At the DFT-r2SCAN level, KYSiS₄ (P2₁) shows a mean on site force constant (K) of 22 N/m, a mean on site force constant (Y) of 123 N/m, a mean on site force constant (Si) of 326 N/m and a mean on site force constant (S) of 141 N/m.
At the r²SCAN+rVV10 level, FeCH₃PO₃·H₂O (P2₁) shows a mean on site force constant (Fe) of 169 N/m, a mean on site force constant (H) of 243 N/m, a mean on site force constant (C) of 777 N/m, a mean on site force constant (P) of 936 N/m and a mean on site force constant (O) of 389 N/m.
At the DFT-r2SCAN level, TiPdGe (P-62m) shows a mean on site force constant (Ti) of 114 N/m, a mean on site force constant (Pd) of 134 N/m and a mean on site force constant (Ge) of 178 N/m.
At the DFT-r2SCAN level, GdTa₃O₉ (C2/m) shows a mean on site force constant (Gd) of 179 N/m, a mean on site force constant (Ta) of 485 N/m and a mean on site force constant (O) of 237 N/m.
According to DFT-r2SCAN, cobalt distannide (I4/mcm) has a mean on site force constant (Co) of 87 N/m and a mean on site force constant (Sn) of 110 N/m.
According to r²SCAN+rVV10, Ba3BPS7 (Pnma) has a mean on site force constant (Ba) of 64 N/m, a mean on site force constant (B) of 294 N/m, a mean on site force constant (P) of 388 N/m and a mean on site force constant (S) of 145 N/m.
At the DFT-r2SCAN level, sternbergite (AgFe₂S₃) shows a mean on site force constant (Ag) of 47 N/m, a mean on site force constant (Fe) of 170 N/m and a mean on site force constant (S) of 139 N/m.
At the DFT-r2SCAN level, Cu(AsF₆)F (Imma) shows a mean on site force constant (Cu) of 223 N/m, a mean on site force constant (As) of 814 N/m and a mean on site force constant (F) of 181 N/m.
At the DFT-r2SCAN level, CsK₂PdF₅ (P4/mbm) shows a mean on site force constant (Cs) of 35 N/m, a mean on site force constant (K) of 45 N/m, a mean on site force constant (Pd) of 417 N/m and a mean on site force constant (F) of 97 N/m.
At the DFT-r2SCAN level, Mg2Rh5GaB2 (P4/mbm) shows a mean on site force constant (Mg) of 93 N/m, a mean on site force constant (Rh) of 208 N/m, a mean on site force constant (Ga) of 159 N/m and a mean on site force constant (B) of 153 N/m.
At the DFT-r2SCAN level, β-zinc orthoarsenite shows a mean on site force constant (Zn) of 179 N/m, a mean on site force constant (As) of 413 N/m and a mean on site force constant (O) of 234 N/m.
According to DFT-r2SCAN, Y₃AlO₆ (Cmc2₁) has a mean on site force constant (Y) of 244 N/m, a mean on site force constant (Al) of 442 N/m and a mean on site force constant (O) of 202 N/m.